DFT results

formula & system & functional & remark & result \\
\hline
elementary step CH$_3$CH$_2$OH* + O* → CH$_3$CH$_2$O* + OH* on Ru(0001) & - & r2SCAN+rVV10//rev-vdW-DF2 & not checked against measurements & reaction energy relative to isolated adsorbed species, without coadsorbate interactions -0.03 eV \\
non-crystalline SiO$_2$ with 4.1 surface OH groups per square nanometer & reaction O-H* + AlCl3 → O-AlCl2* + HCl, cell footprint 1.45 nm² & optB88-vdW//r2SCAN+rVV10 & not checked against measurements; one patch of a glass that a learned potential made; the slab has a lower form & reaction energy with the products still adsorbed, referenced to the separated reactants -1.12 eV; reaction energy from the separated reactants to the separated products -0.81 eV; gaseous product desorption energy 0.31 eV \\
dissociation of adsorbed cyclo[CH$_2$CH$_2$CH$_2$CH$_2$CH$_2$CH$_2$] into cyclo[CH$_2$CH$_2$CH$_2$CH$_2$CH$_2$CH]* and H* on Mo(110) & - & RPBE//rev-vdW-DF2 & not checked against measurements & reaction energy relative to isolated adsorbed species, without coadsorbate interactions -0.13 eV \\
Si(100)-(2×1), with one F on each dimer atom & etch step (*Ge)SiF3 + F(g) → *Ge• + SiF4(g) (F• breaking the last Si-Ge back bond, from the Si side; once the site has reacted with 2 F2; Ge in place of two of the site's Si neighbours), 1.18 nm² cell & HSE06-D3(BJ)//r2SCAN+rVV10 with a ωB97M-V cluster correction & not checked against measurements; other bonds change too & reaction energy from the separated reactants to the separated products -4.34 eV; energy of the adsorbed products relative to the separated reactants, before desorption -4.79 eV; energy change on desorption of the gaseous product 0.45 eV \\
loss of one O atom from adsorbed CHCHCO to the Rh(211) surface, leaving CHCHC* and O* & - & optB88-vdW//rev-vdW-DF2 & not checked against measurements & reaction energy relative to isolated adsorbed species, without coadsorbate interactions -0.41 eV \\
Me-amd ligand loss from AlH(Me-amd)* to give AlH* and Me-amd* on the (111) surface of iridium & Me-amd: N,N'-dimethylacetamidinate & RPBE//rev-vdW-DF2 & this method puts whole depositions too far uphill; a bond is so stretched that an adsorbate may be little more than its pieces & reaction energy relative to isolated adsorbed species, without coadsorbate interactions 1.26 eV \\
clean Cu(111) & reaction [C2F3O2]* + Ru(tmm)(CO)3 → [C2F3O2]Ru(tmm)(CO)2* + CO (Ru(tmm)(CO)3 = tricarbonyl(trimethylenemethane)ruthenium) at a full inhibitor layer of CF3COOH (bound by CF3COOH → C2O2F3* + ½ H2; 6.1 per nm²), cell footprint 1.48 nm² & r2SCAN+rVV10 & not checked against measurements & reaction energy with the products still adsorbed, referenced to the separated reactants 2.24 eV; reaction energy from the separated reactants to the separated products 2.37 eV \\